We ran BEEF-vdW on rescaled rev-vdW-DF2 geometries on P occupying an interstitial site under the Si-terminated (10$\bar{1}$1) surface of hex-MoSi$_{2}$ (1.4 P atoms/nm², most stable site up to 2.15 Å deep) (remark: the same calculation in rev-vdW-DF2 missed its lab check on pure metals; a host atom moved far off its site; metastable, as a structure with a displaced host atom lies over 1 eV lower) and found that its formation energy of absorbed P from gas-phase PH$_{3}$ with 3/2 H$_{2}$(g) as by-product (negative means exothermic) is 2.62 eV and its energy with respect to surface-adsorbed P is 3.90 eV.